Calculations on monoclinic Ga-Bi compound GaBi5 (space group C2/c) (at 6 GPa) with LDA (VWN) yield a N(E) within ~0.4 eV of E_F of 0.516 states/eV per atom.